Simulation summary

We ran r²SCAN+rVV10 on the reaction Si-O + H2S → Si-SH + H-O of one molecule with one Si-O bond in amorphous Si$_{36}$O$_{75}$H$_{6}$ cell representing SiO$_{2}$ with one OH per six silicon atoms (product of attack on a representative 1.61 Å Si–O bond, attacked Si initially coordinated by 4 O, leaving O by 2 Si at 156° to that bond) (remark: the glass is a bond-switching model) and found that its distance of the departing oxygen atom from the attacked silicon atom is 2.90 Å, its separation between the Si under attack and the incoming molecule's S is 2.12 Å, its d(S_molecule–H_transferred) is 3.82 Å and its d(O_leaving–H_transferred) is 0.97 Å.
We ran r²SCAN+rVV10 on the reaction Si-O + CH3OH → Si-OCH3 + H-O of one molecule with one Si-O bond in Si$_{32}$C$_{16}$O$_{48}$H$_{32}$ supercell representing OSG (SiCOH) with one CH$_{2}$ bridge per three oxygen bridges (precursor complex at one typical site, r(Si–O) = 1.62 Å, first shell of attacked Si: 3 O + 1 C, of leaving O: 2 Si, θ(Si–O–Si) = 133°) (remark: the glass is a bond-switching model) and found that its distance of the departing oxygen atom from the attacked silicon atom is 1.62 Å, its separation between the Si under attack and the incoming molecule's O is 5.74 Å, its d(O_molecule–H_transferred) is 0.97 Å and its d(O_leaving–H_transferred) is 5.26 Å.
When the reaction Si-O + NH3 → Si-NH2 + H-O of one molecule with one Si-O bond in a-Y$_{2}$Si$_{2}$O$_{7}$ (at one 1.65 Å bond picked for a low product, with the attacked Si bonded to 4 O, and the leaving O to 1 Si and 2 Y at angles of 92° and 122° to the bond, with the molecule beside it, before it reacts) is calculated with r²SCAN+rVV10 (remark: a learned potential made the glass; other bonds change too), the distance of the departing oxygen atom from the attacked silicon atom is 1.66 Å, the separation between the Si under attack and the incoming molecule's N is 3.33 Å, the d(N_molecule–H_transferred) is 1.01 Å and the d(O_leaving–H_transferred) is 2.71 Å.